In5AlP4Sb2 (No. 8) (+1% [010] uniaxial strain, lateral dimensions fixed) was studied in r²SCAN, where its energy relative to the unstrained structure equals 0.901 meV/atom and its uniaxial normal stress (compression negative) equals 1.065 GPa. Within HSE06, Sr2CoZnO2Se2 (No. 156) is found to have a volume of 20.7 Å³/atom. Within HSE06, Na2ZnSnSe4 (No. 121) (under an applied pressure of 2 GPa) is found to have a relative change in volume ΔV/V0 of -6.256 %. chalcopyrite MgSiP2 (I-42d) (+0.5% uniaxial strain along [100]) was studied in HSE06, where its electron band mass equals 0.34 mₑ. VNb2WSi4 (No. 47) (under an applied pressure of 12 GPa) was studied in r²SCAN, where its volume equals 13.8 Å³/atom. C12H14MnN4O14 (No. 2) (under an applied pressure of 1 GPa) was studied in r2SCAN+rVV10, where its maximum first-shell bond length around manganese equals 2.180 Å and its relative change in volume ΔV/V0 equals -4.302 %. Pb3CdSe4 (No. 38) (under an applied pressure of 4 GPa) was studied in HSE06, where its computed lowest direct bandgap equals 1.071 eV and its optical transition energy (median) equals 3.266 eV. MgAgP (No. 129) was studied in r²SCAN, where its elastic stiffness constant C44 equals 39.89 GPa, its Poisson's ratio (Voigt–Reuss–Hill average) equals 0.310, its polycrystalline longitudinal sound velocity equals 5.138 km/s, its transverse sound velocity vt of the polycrystalline aggregate equals 2.697 km/s and its Debye temperature from elastic constants equals 344.8 K. BaSrTl2I6 (No. 146) (ε_[0001] = +3%, uniaxial) was studied in PBEsol+D3 (remark: doubtful: it relaxed to a cell whose proportions differ from the given one's by over 8%), where its computed bandgap equals 3.31 eV. Rb2MoF6 (No. 164) (same cell size and shape as Cs2MoF6) was studied in LDA, where its average DOS within approximately ±0.2 eV of the Fermi level equals 0.872 states/eV per atom, its spin polarization near the Fermi level equals 100 % and its maximum spin magnetic moment on a single atom equals 1.596 μ_B. Within PET-OMAD-S (machine-learned potential), Ca2Al3Ga5 (No. 6) is found to have a ΔHf of -0.34 eV per atom. Within r2SCAN+SOC, VPdPt (No. 42) is found to have an average DOS within approximately ±0.4 eV of the Fermi level of 0.732 states/eV per atom. Within r²SCAN, Pd6PbSb (No. 12) (chemically ordered, P4/mmm) is found to have an average DOS within approximately ±0.4 eV of the Fermi level of 0.420 states/eV per atom. Hf3S3Se2Te (No. 156) was studied in rev-vdW-DF2, where its average DOS within approximately ±0.2 eV of the Fermi level equals 0.195 states/eV per atom. Within r²SCAN, Pb4SSe2Te (No. 160) (ordering with R3m symmetry, 30% of pairs unlike) is found to have a ΔHf of -0.63 eV per atom. Pd7Ge (No. 225) ((001)-plane biaxial strain: +1.2%) was studied in GFN1-xTB (tight binding), where its volume equals 15.4 Å³/atom. Within PET-MAD-S 1.6 (machine-learned potential), Sn2Zn2SeTe3 (No. 8) is found to have a lowest optical phonon frequency at Γ (imaginary shown as negative) of -65.26 cm-1. Within r²SCAN, Ca2BiI (No. 123) is found to have a lowest optical phonon frequency at Γ (imaginary shown as negative) of 43.48 cm-1. Hf2ZrVN4 (No. 47) (under an applied pressure of 12 GPa) was studied in HISS, where its computed bandgap equals 0.00 eV. Within r²SCAN, InZrN2 (No. 74) is found to have a crystal density of 7.729 g cm⁻³, a mean nearest-neighbor separation of 2.318 Å, a lattice parameter along the a axis of 6.520 Å, a cell parameter along the b axis of 9.274 Å and a c of 6.654 Å. Within r²SCAN, Cu4Ag2Al9 (No. 12) is found to have a lattice parameter along the a axis of 4.729 Å, a cell parameter along the b axis of 13.38 Å, a c of 6.973 Å, a crystal density of 5.376 g cm⁻³, a mean nearest-neighbor separation of 2.611 Å and a lattice parameter β (conventional cell) of 93.68 deg. Ba2RuZnO6 (No. 225) was studied in PBEsol+SOC (remark: not the ground state), where its total magnetic moment per atom equals 0.20 μB per atom. Within SevenNet-0 (machine-learned potential), Cd3Se2Te (P3m1) is found to have a volume of 32.0 Å³/atom. Within PBE+U, Ba2ScVO6 (No. 225) is found to have a maximum spin magnetic moment on a single atom of 0.000 μ_B.